DFT results

WS2, sheet, 2L, parallel orientation, S eclipsing S by LDA → calculated E_gap 1.60 eV
A15 Nb3Al by PBE → DOS within ~0.4 eV of E_F 1.264 states/eV per atom
LaThAg4 [P6/mmm], 2 + 2 superlattice by PET-OMat-S (machine-learned potential) → elastic stiffness c44 21.40 GPa, ν (Hill average) 0.338, aggregate compressional wave velocity V_P 3.210 km s⁻¹, isotropic aggregate V_S 1.587 km s⁻¹, Debye temperature (elastic) 183.7 K
Nb2GaC MAX phase [P6_3/mmc, No. 194] by PBE → DOS within ~0.4 eV of E_F 0.419 states/eV per atom
ordered Mo0.25W0.75 [R-3m, No. 166] by LDA → DOS within ~0.4 eV of E_F 0.527 states/eV per atom
RbCaYTe3 [Cmcm] by MACE-MPA-0 (machine-learned potential) → G_VRH 7.44 GPa, modulus of elasticity (Hill average) 19.07 GPa, highest Γ-point phonon frequency of the simulation cell 227.2 cm-1, ν (Hill average) 0.281, aggregate compressional wave velocity V_P 2.418 km s⁻¹, isotropic aggregate V_S 1.335 km s⁻¹
PbI2, sheet, bilayer, parallel stacking, I over Pb by SCAN → ionisation energy 6.59 eV
HfNbSi2C4 [P3m1], 2 + 2 superlattice by PBEsol → E_f 0.05 eV atom⁻¹
Al3Ga3P2As2Sb2 [Pc, No. 7], 2/2 superlattice by PBEsol → ρ 4.320 g/cm³, mean NN distance 2.439 Å, lattice constant a 9.994 Å, lattice parameter b 8.145 Å, lattice constant c 7.040 Å, conventional unit-cell parameter β 90.06 degrees
InAl2N3 [Imm2, No. 44] by PBEsol+D3(BJ) → conduction-band effective mass 0.22 m₀
VSiC2 [P6_3mc, No. 186] by SCAN → DOS within ~0.4 eV of E_F 0.480 states/eV per atom
Ba3SrBiSb [Imm2], 1 + 1 superlattice by WC → calculated E_gap 0.00 eV
MnCdSn2N2P2 [P3m1], 1 + 1 superlattice by PBEsol → E_f 0.21 eV atom⁻¹
ordered Sn0.5Ge0.5Te [Cm, No. 8] by PET-MAD-S 1.6 (machine-learned potential) → E_f -0.15 eV atom⁻¹
SnPb3Se4 [R3m, No. 160] by GFN1-xTB (tight binding) → average volume per atom 25.2 Å^3/atom
Co3Ni3N2 [P321, No. 150], 1/1 superlattice by MACE-MPA-0 (machine-learned potential) → Debye temperature (elastic) 441.8 K
ordered Cd0.5Hg0.5S [P3m1, No. 156] by PBEsol → average volume per atom 25.1 Å^3/atom
CsRbCu2S4 [C2/m], 2 + 2 superlattice by PET-OMAD-S (machine-learned potential) → average volume per atom 32.4 Å^3/atom
ordered Ti2PI0.5Br0.5 [P-6m2, No. 187], 2/2 superlattice by PBE → ρ 5.319 g/cm³, mean NN distance 2.572 Å, lattice constant a 3.443 Å, lattice constant c 28.00 Å, mean interatomic distance between bromine and its 6 nearest neighbouring atoms 2.765 Å, mean interatomic distance between iodine and its 6 nearest neighbouring atoms 2.869 Å
NbS2, sheet, parallel-stacked bilayer with S directly above non-interfacial S by r²SCAN → DOS within ~0.2 eV of E_F 0.625 states/eV per atom
GaAlP2 [Pmc21] by PBEsol → conduction-band effective mass 0.31 m₀
ordered Hf0.5Ti0.5VCN [P4/mmm, No. 123], 1/1 superlattice by PBE (remark: doubtful: it includes the strain energy of another functional's geometry) → E_f -0.88 eV atom⁻¹
CoPd [P-6m2, No. 187] by PET-OMat-S (machine-learned potential) → average volume per atom 13.4 Å^3/atom
InSe, sheet by LDA → ionisation energy 6.20 eV
ordered Cd0.5Zn0.25Hg0.25Se0.5Te0.5 [Pc, No. 7], 2/2 superlattice by RPBE+D3 (remark: doubtful: the gap is so narrow that the bands may be inverted) → direction-averaged hole mass m_h (harmonic mean) 0.085 m₀
ordered CdMg0.5Zn0.5AsI [Pm, No. 6], 2/2 superlattice by PBEsol → E_f -0.35 eV atom⁻¹
MgZnO2 [P-4m2] by SevenNet-l3i5 (machine-learned potential) → average volume per atom 12.3 Å^3/atom
ceria (CeO2) [Fm-3m] by PBE (remark: doubtful) → conduction-band effective mass 3.22 m₀
Cu2ZnSnSe2S2 [C2, No. 5], 1/1 superlattice by PBEsol → mean interatomic distance between sulfur and its 4 nearest neighbouring atoms 2.336 Å, mean interatomic distance between selenium and its 4 nearest neighbouring atoms 2.454 Å
AlVSe2S2 [Pm, No. 6], 1/1 superlattice by LDA (VWN) → magnetic moment 0.00 Bohr magnetons per atom
W6ReMo [Pmmm], 2 + 2 superlattice by r²SCAN (remark: doubtful: differences from other cells or methods may come from unequal k-meshes, smearings or other settings) → DOS within ~0.4 eV of E_F 0.613 states/eV per atom
LaPt2GeSi [P4/nmm, No. 129] by PBE → E_f -1.04 eV atom⁻¹